[GGA-PBE] Ni5Ca (P6/mmm, No. 191): volume = 14 Å³ per atom
[PBE+D3] Cd3SiO5 (cadmium oxyorthosilicate) (P4/nmm, No. 129) (remark: doubtful): hole mass (harmonic mean over directions) = 1.135 m_e
[revPBE+D3(BJ)] wurtzite ZnO (P63mc): elastic constant C33 = 200.7 GPa, elastic constant C44 = 32.10 GPa, Poisson's ratio (Hill average) = 0.374, longitudinal speed of sound in a polycrystal = 5.705 km/s, transverse speed of sound in a polycrystal = 2.561 km/s, elastic Debye temperature = 374.0 K [measured: C33 210.9 GPa (zincite, single crystal, 298 K), C44 42.5 GPa (hexagonal, single crystal, 293 K), Poisson's ratio 0.353 (wurtzite, single crystal, 298 K, Hill average from single-crystal constants, ultrasonic pulse), longitudinal speed of sound 6400 m/s (hexagonal, point group 6mm, single crystal, extensional mode), transverse speed of sound 2.857 km/s (wurtzite, single crystal, 298 K, Hill average from single-crystal constants, ultrasonic pulse), Debye temperature 416 K (wurtzite, extrapolated to 0 K)]
[SevenNet-0+D3(BJ) (machine-learned potential)] CdCs2S2O6 (R-3m, No. 166) (remark: without LO-TO splitting): highest zone-center phonon frequency = 921 cm⁻¹
[LDA] Pb3S2Te (I4/mmm): volume = 28 Å³ per atom
[GGA-PBE] TaTiVC3 (I4mm, No. 107), +1.6% (001) biaxial strain: density of states within about 0.2 eV of the Fermi level = 0.446 states/eV per atom, energy relative to the unstrained cell = 10.82 meV/atom, mean in-plane stress, positive in tension = 10.10 GPa
[GGA-PBE] RuCoSc2O6 (C2/m, No. 12): density of states within about 0.2 eV of the Fermi level = 0.391 states/eV per atom, spin polarisation near the Fermi level = -94.60 %, largest spin moment on one atom = 1.300 μB
[r2SCAN+D3(BJ)] Mg6ZnS7 (R-3m): calculated band gap = 2.5 eV